Crystal; Space group; Functional; Remark; ΘD (elastic) [K]
AlGa3PSb3; P3m1; DFT (PBEsol); -; 286.7
Zn2Ge2P3As; C2; r2SCAN meta-GGA; -; 413.3
Cu2LiCsBr4; I222; DFT (PBEsol); -; 108.6
NbNiSi; Pnma; r2SCAN meta-GGA; -; 527.1
Ga3Pd2Mg2; C2/m; DFT (PBEsol); -; 336.9
ordered RbCl0.8I0.2; I4/mmm; DFT (PBEsol); -; 153.4
ordered ScSi1.5Ge1.5; C2/m; r2SCAN meta-GGA; -; 478.9
MoCrSm2O8; I-4m2; MACE-MPA-0 (machine-learned potential); -; 345.8
Pd4WHf3Si4; Pm; SevenNet-0 (machine-learned potential); -; 274.2
In2Ga2P3As; Cmm2; PET-OMat-S+D3(BJ) (machine-learned potential); -; 315.6
Be3MgPo4; P-43m; HSE06 hybrid DFT; -; 208.1
Ga3InCo2Y4; Cm; PET-OMat-S (machine-learned potential); -; 230.7
Bi4GaAl3Cd4Te4; R3m; SevenNet-0 (machine-learned potential); -; 138.1
W2S5O; I4/mmm; SOGGA; -; 353.1
Zn3CdSTe3; Amm2; Stillinger-Weber (force field); -; 235.6
Ni2CoTa; I-4m2; DFT (PBEsol); -; 424.0
SnRh3; Fmmm; HSE12; -; 360.1
GaCoRuV; F-43m; DFT (PBEsol); -; 382.7
CaMg5P4; P-3m1; DFT (PBEsol); -; 472.6
Ba4GeBr4; C2/m; DFT (PBEsol); -; 125.6
KNaRu2O6; C2/c; r2SCAN meta-GGA; not the ground state; 214.1
Au6La5Ca; Immm; DFT (PBEsol); -; 161.8
TiAgCuMgS4; I-4; PET-OMat-S+D3(BJ) (machine-learned potential); -; 235.2
Ti2TaMo6; C2/m; DFT (PBEsol); -; 398.6